Calculated properties

DFT (r2SCAN) gives BeO (No. 223) an average QTAIM charge of Be of 1.76 e and an average QTAIM charge of O of -1.76 e.

r2SCAN+rVV10 predicts that Cr2SeS3 (P3m1) has an elastic shear modulus of 24.7 GPa, an elastic modulus (E) of 61.7 GPa, a Poisson ratio of 0.25, a crystallographic density Dx of 4.34 g cm⁻³, a bulk modulus B of 31.2 GPa and an elastic anisotropy index Aᵁ of 5.7.

DFT (r2SCAN) predicts that SrPd6Pt6 (No. 71) has a ⟨ε2^inter⟩ (800–2500 nm) of 61.

DFT (r2SCAN) predicts that Pd3Zn2Al2 (No. 166) has a palladium 4d density of states at the Fermi energy per eV per palladium atom of 0.12, a zinc 3d density of states at the Fermi energy per eV per zinc atom of 0.008 and an aluminum 3p density of states at the Fermi energy per eV per aluminum atom of 0.33.

DFT (r2SCAN) gives MgRuAs (No. 189) an average QTAIM charge of Mg of 1.65 e, an average QTAIM charge of Ru of -0.60 e and an average QTAIM charge of As of -1.06 e.

DFT (r2SCAN) gives Y2CrPt3Ge4 (No. 115) a bare plasma frequency ωpl of 3.48 eV, a vF,rms of 5.16 ×10⁵ m/s, a figure of merit ρ0λ of 22.6 ×10⁻¹⁶ Ω m², a smallest intraband plasma frequency of 1.59 eV, a Drude plasma energy (maximum over directions) of 4.11 eV and a figure of merit ρλ along the optimal transport axis of 16.4 ×10⁻¹⁶ Ω m².

DFT (r2SCAN) predicts that Ni5Si2P3 (No. 61) has an imaginary part of the interband dielectric function at 0.5 eV of 63, an imaginary part of the interband dielectric function at 0.75 eV of 46, an imaginary part of the interband dielectric function at 1 eV of 40, an imaginary part of the interband dielectric function at 1.25 eV of 31, an imaginary part of the interband dielectric function at 1.5 eV of 28 and an imaginary part of the interband dielectric function at 2 eV of 21.

r2SCAN + spin-orbit coupling gives Ta3Fe3N (No. 227) a spin contribution to the magnetization of 0.88 T.

DFT (r2SCAN) predicts that Y2FeNiC (No. 123) has a shortest Fe–C distance of 1.83 Å, a shortest Y–C distance of 2.45 Å and a shortest Y–Ni distance of 3.06 Å.

r2SCAN+rVV10 predicts that Ag3Sb2F18 (P21/c) has a number of electrons in occupied 4d states per Ag atom of 9.0, a band center ε_4d − E_VBM of occupied Ag states of -2.81 eV, a number of electrons in occupied 5s states per Sb atom of 0.6, a band center ε_5s − E_VBM of occupied Sb states of -7.93 eV, a number of electrons in occupied 5p states per Sb atom of 0.8 and a band center ε_5p − E_VBM of occupied Sb states of -4.51 eV.

r2SCAN+rVV10 predicts that Y8GeTe3S3 (No. 166) has a reflectance (λ = 450 nm) of 27 %, a reflectance (λ = 550 nm) of 34 %, a reflectance (λ = 633 nm) of 40 % and a reflectance (λ = 650 nm) of 40 %.

DFT (r2SCAN) gives Cs3MnH6 (No. 225) a magnetic moment per atom of 0.4 μB/atom.

DFT (r2SCAN) predicts that LiNbO3 (C2/c) has an average atomic basin volume of lithium from Bader analysis of 3.2 Å³, an average atomic basin volume of niobium from Bader analysis of 9.2 Å³ and an average atomic basin volume of oxygen from Bader analysis of 15.9 Å³.

r2SCAN+U gives CaNiO3 (No. 140) a number of electrons in occupied 3d states per Ni atom of 8.0, a centroid of the occupied Ni 3d PDOS (EF = 0) of -3.78 eV, a number of electrons in occupied 2p states per O atom of 5.0 and a centroid of the occupied O 2p PDOS (EF = 0) of -2.55 eV.

DFT (r2SCAN) predicts that Sc4SiTe (C2/c) has a crystallographic density Dx of 4.29 g cm⁻³.

DFT (r2SCAN) gives BaPt2Ga (No. 194) a spectral width of the hyperbolic regime of 0.53 eV and a ⟨ε2^inter⟩ (800–2500 nm) of 27.

r2SCAN+rVV10 gives RbTlSe3 (Cmc21) a calculated band gap of 0.8 eV.

r2SCAN+rVV10 predicts that C8H6Br2Cl2CuN4 (No. 14) has a number of electrons in occupied 1s states per H atom of 0.6, a band center ε_1s − E_VBM of occupied H states of -6.60 eV, a number of electrons in occupied 4p states per Br atom of 5.6, a band center ε_4p − E_VBM of occupied Br states of -1.51 eV, a number of electrons in occupied 3p states per Cl atom of 5.0 and a band center ε_3p − E_VBM of occupied Cl states of -3.81 eV.

r2SCAN + spin-orbit coupling predicts that Cd(OH)Cl (No. 186) has a spin splitting of the valence band of 0.00 meV and a magnitude of the conduction-band spin splitting of 0.00 meV.

DFT (r2SCAN) predicts that K3LiPtO4 (No. 15) has a hole mass mh at 23 degrees from [101] of 10 mₑ and a mh* (∥ b) of 21 mₑ.

DFT (r2SCAN) gives Rh3AuGa2 (No. 123) a ρλ figure of merit along the worst transport axis of 20.8 ×10⁻¹⁶ Ω m².

DFT (r2SCAN) predicts that Y3Au4Si4 (No. 71) has a bare plasma frequency ωpl of 3.54 eV, a vF,rms of 5.47 ×10⁵ m/s, a figure of merit ρ0λ of 23.0 ×10⁻¹⁶ Ω m², a smallest intraband plasma frequency of 2.10 eV, a Drude plasma energy (maximum over directions) of 4.18 eV and a figure of merit ρλ along the optimal transport axis of 17.2 ×10⁻¹⁶ Ω m².

r2SCAN+rVV10 gives β-CsSb (No. 14) an average atomic basin volume of cesium from Bader analysis of 41.9 Å³ and an average atomic basin volume of antimony from Bader analysis of 48.8 Å³.

r2SCAN+U predicts that CsK2YbCr2O8 (No. 8) has a total DOS at the Fermi energy calculated with SOC of 0.28 per eV per atom.